DFT results

- spinel Li2MgTi3O8: PBEsol compression modulus 120 GPa
- TiNi (nitinol) in Pnma: r²SCAN compression modulus 158 GPa; vs experiment: TiNi (B2, Pm-3m): bulk modulus = 140 GPa